At the DFT (r2SCAN) level, LiBi2NbO6 in R3 shows a net spin moment of 0.00 μB/atom.